Calculated properties

1. Si₅GeP₈ in Cc: PET-MAD-S 1.6 (machine-learned potential) volume 20.9 Å³ per atom